Formula  Symmetry  System  Functional  Remark  Result
trigonal Co-Cu-Al compound CoCu$_{2}$Al$_{3}$  P3m1, no. 156  (11-20) surface plane, thickness t = 6.8 Å  PBEsol  doubtful  spin polarisation near the Fermi level -19.26 %
cubic indium iron fluoride InFeF$_{3}$  Pm-3m, no. 221  $\mathrm{Pb_{In}}$ defect, sublattice concentration 1/8  r2SCAN-L  -  spin polarisation near the Fermi level -99.79 %; net spin moment of the cell 31 μB; largest spin moment on one atom 3.588 μB
tetragonal Ta-Mn-Fe compound Ta$_{5}$Mn$_{4}$Fe  P4/mmm, no. 123  (1 1 0) surface plane, thickness t = 4.3 Å  HISS  doubtful  spin polarisation near the Fermi level -25.38 %
cubic Ca-Pd compound CaPd$_{7}$  Fm-3m, no. 225  $\mathrm{Co_{Pd}}$ defect (next to 12 Pd), sublattice concentration 1/28  r²SCAN  doubtful  spin polarisation near the Fermi level -24.25 %; net spin moment of the cell 7.7 μB
rhombohedral zirconium vanadium telluride Zr$_{3}$VTe$_{8}$  R-3m, no. 166  -  r²SCAN  doubtful: the cells may be in different spin or electronic states, so their differences needn't come from the stated change  spin polarisation near the Fermi level 45.83 %; largest spin moment on one atom 1.907 μB
Y3RhO7  C2221  -  PBEsol  doubtful  spin polarisation near the Fermi level -47.69 %
tetragonal Ti-Cr-Ir compound Ti$_{2}$CrIr  P4/mmm, no. 123  $\mathrm{Pt_{Ir}}$ defect, sublattice concentration 1/8  r²SCAN  -  spin polarisation near the Fermi level -64.59 %; largest spin moment on one atom 1.666 μB
hexagonal europium silver phosphide EuAgP  P6$_{3}$/mmc, no. 194  neutral $\mathrm{Vac_{Eu}}$ defect, supercell of 24 atoms  r²SCAN  -  spin polarisation near the Fermi level 96.54 %; net spin moment of the cell 47.22 μB; largest spin moment on one atom 6.799 μB
cubic Cr-Rh compound CrRh$_{3}$  Pm-3m, no. 221  (1 1 1) surface plane, thickness t = 4.3 Å  PBEsol  -  spin polarisation near the Fermi level 36.74 %; largest spin moment on one atom 2.029 μB
CaFe2SiP  I4mm  neutral Si vacancy, 25-atom cell  r2SCAN+rVV10  doubtful  spin polarisation near the Fermi level -19.44 %; largest spin moment on one atom 2.408 μB
monoclinic iron cobalt nickel boride FeCoNiB$_{3}$  Cm, no. 8  $\mathrm{Li_{Ni}}$ defect (site 2 of 2), sublattice concentration 1/6  r²SCAN  doubtful: the cells may be in different spin or electronic states, so their differences needn't come from the stated change  spin polarisation near the Fermi level -8.40 %; net spin moment of the cell 9.932 μB; largest spin moment on one atom 1.745 μB
tetragonal Ca-Co-In compound CaCo$_{4}$In$_{6}$  I-42m, no. 121  (0 0 1) surface plane, thickness t = 9.5 Å  PBEsol  doubtful  spin polarisation near the Fermi level -37.30 %
trigonal Fe-Co compound Fe$_{5}$Co  P-3m1, no. 164  $\mathrm{Zn_{Fe}}$ defect (site 2 of 5), 10% Zn substitution  r²SCAN  -  spin polarisation near the Fermi level -71.28 %; net spin moment of the cell 28.07 μB; largest spin moment on one atom 2.840 μB
hexagonal GdH$_{3}$  P-3c1, no. 165  neutral $\mathrm{Vac_{H}}$ defect (5-fold site), supercell of 24 atoms  HSE06  doubtful  spin polarisation near the Fermi level 73.24 %
monoclinic Mg-Mn compound Mg$_{13}$Mn  C2/m, no. 12  (1 1 0) surface plane, thickness t = 14.2 Å  HSE06  not the ground state; doubtful  spin polarisation near the Fermi level -1.80 %
trigonal Mo-Ru-Co compound MoRu$_{5}$Co  P3m1, no. 156  $\mathrm{Cu_{Ru}}$ defect (site 4 of 10), 3.33% Cu substitution  HSE06  doubtful: the cells may be in different spin or electronic states, so their differences needn't come from the stated change  spin polarisation near the Fermi level -2.71 %; net spin moment of the cell 12.48 μB
Co2NiCu  P3m1  (11-20) surface, 3.7 Å film  PBEsol  doubtful  spin polarisation near the Fermi level -68.61 %
Fe2CoAl4  I4/mmm  neutral Co-on-Al antisite, 28-atom cell  PBEsol  -  spin polarisation near the Fermi level -20.05 %; net spin moment of the cell 3.606 μB; largest spin moment on one atom 1.740 μB
rhombohedral magnesium molybdenum fluoride MgMoF$_{6}$  R-3, no. 148  $\mathrm{In_{Mo}}$ defect, sublattice concentration 1/4  PBEsol  -  spin polarisation near the Fermi level 99.26 %; net spin moment of the cell 5 μB; largest spin moment on one atom 1.007 μB
hexagonal cobalt silicide Co$_{3}$Si  P6$_{3}$/mmc, no. 194  $\mathrm{Ag_{Si}}$ defect, sublattice concentration 1/6  HISS  -  spin polarisation near the Fermi level 12.70 %; net spin moment of the cell 32.25 μB; largest spin moment on one atom 1.934 μB
Y$_{2}$Mo$_{2}$O$_{7}$ pyrochlore  -  $\mathrm{W_{Mo}}$ defect, sublattice concentration 1/8  r²SCAN  doubtful  spin polarisation near the Fermi level 99.96 %; net spin moment of the cell 16 μB
L12 TiCo$_{3}$  -  $\mathrm{Mg_{Ti}}$ defect, sublattice concentration 1/8  PBEsol  doubtful: the cells may be in different spin or electronic states, so their differences needn't come from the stated change  spin polarisation near the Fermi level -50.36 %; net spin moment of the cell 22.11 μB; largest spin moment on one atom 1.135 μB
Pt2B  P63/mmc  V substituting for Pt, 1 in 16  PBEsol  -  spin polarisation near the Fermi level 11.26 %
Co3PtCu3  R3m  (11-20) surface, 5.1 Å film  vdW-DF2  doubtful  spin polarisation near the Fermi level -63.86 %